{"compound": "non-crystalline InGaZnO4", "system": "O atom (of a hydroxyl; neighbours Ga at 1.93 Å (which has 4 O), Ga at 1.95 Å (5 O); H at 0.978 Å; 0.98 Å from the defect) at interstitial H (charge +1; as a hydroxyl; nearest metals Ga at 2.4 Å, Ga at 2.5 Å, Zn at 2.7 Å, Ga at 3.0 Å and Ga at 3.1 Å), 1 eV line broadening, absolute energy scale set by the measured peak of ZnO", "method": "LAK with a full core hole on r2SCAN geometries", "remark": "such values missed their lab check; a learned potential made the glass", "leading-edge position of the O K-edge XAS at σ_abs = 0.25 Mb [eV]": 534.47, "centre of gravity of the oxygen K-edge X-ray absorption spectrum over 528–548 eV [eV]": 539.14, "O K-edge XAS peak position (1st of 2 peaks) [eV]": 536.9, "position of the 2nd of 2 oxygen K-edge absorption peaks [eV]": 538.6}